Formula  Space group  Case  Functional  Remark  Result
monoclinic zirconia  -  Ru_Zr, total magnetization (μB): 1 for q = -3, 0 for q = -4, metastable minimum for q = -4  HISS  one charge is never the lowest (negative U); it has rearranged away from the named sites; this method missed its lab check  (3−/4−) thermodynamic transition level above the valence band edge 5.96 eV; (3−/4−) thermodynamic transition level below the conduction band edge 0.17 eV
amorphous multicomponent oxide with In, Ga and Zn cations in a mole ratio of 4:2:3  -  O atom (bonded to 1 In, 1 Ga and 1 Zn at 1.83 to 2.05 Å), no defects, quench #2  r²SCAN with semicore states  such values missed their lab check; a learned potential made the glass  ¹⁷O C_Q 4.08 MHz
tetragonal perovskite barium titanate  -  Ga_Ba, μi = μi(pure element) for every species  r²SCAN with HSE06 band edges  the perfect host is probably unstable at 0 K; not checked against measurements  formation energy for EF in the middle of the band gap 4.20 eV; defect charge state q (EF at midgap) 1 e
Rh(111) with 4.0 F/nm² on the terrace  -  etch step *RhF + *F → RhF2(g) (the Rh is an adatom, and takes F from the terrace), cell area 0.99 nm²  RPBE//r²SCAN+rVV10  not checked against measurements; its electronic state is in doubt; r2SCAN+rVV10's magnetism here may be an artefact; the open-shell product is less sure; the saddle may be that of another motion  overall barrier height with desorption, max(Ej − Ei) for state j after state i 1.94 eV
gas-phase reaction SeH(OSiMe3) → Se + SiMe3(OH)  -  -  PBE0-D3(BJ)  -  absolute wavenumber of the transition state's imaginary normal mode 1546 cm^-1; Se-H distance of the breaking bond at the TS 1.588 Å; Se-O distance of the breaking bond at the TS 1.982 Å; r‡(O···H), forming 1.304 Å
diamond cubic Si  Fd-3m  Al on Si's site next to a vacancy of Si, net spin 2 μB at charge -1 and 1 μB at charge -2  DD-r²SCAN + one-dimensional multiphonon theory with HSE06 coupling  the spin is unsure; it has rearranged away from the named sites; from an extrapolated curve; such values missed their lab check badly, and real capture can be far faster  direct MPE electron capture cross section at 300 K (initial charge -1) 2.8e-17 cm²
O-site N complexed with added H near the boundary between amorphous Al₂O₃ and the (001) face of bixbyite In₂O₃  -  2.5 Å deep in bixbyite-phase In₂O₃, relative to interface 1  HISS  one site in one model; a metastable level in HSE06; the passivant doesn't stay bonded at the defect; its depth differs with its charge; the same calculation in HSE06 missed its lab check  +2/+1 transition level above the VBM of bixbyite In₂O₃ 0.82 eV
gas-phase dissociation BCl2(NSi2H6)⁺ → BCl2 + NSi2H6⁺ (rearranged)  -  -  ωB97M-V//ωB97X-D3(BJ)  not checked against measurements  reaction energy for dissociation at 0 K 1.90 eV
free pair of neutral palladium and thallium atoms  -  lowest electronic state found, relative to the separated-atom limit  scalar-relativistic CCSD(T)  not checked against measurements; lacks spin-orbit coupling, which matters here  two-body interaction energy at 1.8 Å separation 7.502 eV; two-body interaction energy at 2 Å separation 1.380 eV; two-body interaction energy at 2.2 Å separation -1.005 eV; two-body interaction energy at 2.4 Å separation -1.776 eV
amorphous In-Ga-Zn oxide (In:Ga:Zn = 3:1:2)  -  In atom (neighbours O at 2.12, 2.14, 2.17, 2.19, 2.25 and 2.36 Å; nearest metal Zn at 3.02 Å; 3.52 Å from the defect) at interstitial H (charge 0; as H on metal; nearest metals Zn at 1.7 Å, Zn at 1.9 Å, In at 2.7 Å, Ga at 3.1 Å and In at 3.3 Å)  HSE06 on r²SCAN geometries  a learned potential made the glass; the structure isn't a minimum in HSE06; this form is never the stable one in HSE06  l = 0 component of the spin population in the atom's PAW augmentation sphere -0.001 electrons; p-projected spin density integrated over the atomic PAW sphere -0.001 electrons; d-projected spin population within the atomic PAW sphere 0.000 electrons
gas-phase dissociative electron attachment e⁻ + SbEt → Sb + C2H5⁻  -  -  B2GP-PLYP-D3(BJ)//ωB97X-D3(BJ)  not checked against measurements  reaction threshold energy from thermochemistry at 0 K 2.22 eV
gas-phase reaction AsH2Ph → AsH + C6H6  -  -  transition-state theory on ωB97M-V//PBE0-D3(BJ)  not checked against measurements; the program warned about an electronic state; the products need a change of spin  log10(k∞/s⁻¹) at 200 °C -7.3; log10(k∞/s⁻¹) at 300 °C -3.7; log10(k∞/s⁻¹) at 400 °C -1.1
amorphous HfAl2O5  -  reaction Hf-O + H2O → Hf-OH + H-O of one molecule with one Hf-O bond, at one 3.89 Å bond picked for a low transition state and for a low product, with the attacked Hf bonded to 6 O, and the leaving O to 1 Al and 2 Hf at angles of 64°, 67° and 134° to the bond  r²SCAN on r²SCAN+rVV10 geometries  not checked against measurements; a learned potential made the glass; other bonds change too; the search is unsure in glasses with a metal; counted from a lower form of the glass  reactant complex energy with respect to the isolated molecule and the empty glass -0.91 eV
rearranged form of bare β-Si3N4(0001), after replacing 2 N by 3 O at 1.3 places per nm²  -  reaction 2 N(surface) + 3/2 O2(g) → 3 O(surface) + N2(g), 1.50 nm² cell  RPBE//r²SCAN+rVV10  not checked against measurements; a rebuilt layer, which a real surface needn't reach; its edge-sharing tetrahedra may be unusually reactive  average ΔE of reaction over the coverage range from zero to the present coverage -9.88 eV
Cu(111) with 1.1 I/nm² on the terrace  -  etch step *CuI + *I → CuI2(g) (the Cu is an adatom, and takes I from the terrace), cell area 0.88 nm²  rev-vdW-DF2//r²SCAN+rVV10  not checked against measurements; its electronic state is in doubt; the open-shell product is less sure  E_rxn to the isolated products 3.14 eV; E_des(product) 3.31 eV
amorphous In-Ga-Zn oxide (In:Ga:Zn = 5:1:3)  -  Ga atom (bonded to 4 O; 3.35 Å from the defect) at an O vacancy holding one H (charge +1; as H on metal; the missing O was bonded to 1 Ga and 2 Zn; nearest metals Ga at 1.9 Å, Zn at 2.0 Å, Zn at 2.3 Å, In at 3.0 Å and Ga at 3.4 Å)  LAK on r²SCAN geometries  such values missed their lab check; a learned potential made the glass  ⁷¹Ga QCC (C_Q) 18.7 MHz